Calculated properties

an O vacancy with added 2 F near the interface of amorphous Al2O3 on bixbyite In2O3(001), 7.3 Å into the bixbyite In2O3 from interface 1 by HSE06 (remark: one site in one model; shallow levels aren't counted) => energetically favored defect charge across the full bandgap of bixbyite In₂O₃ 0.00 e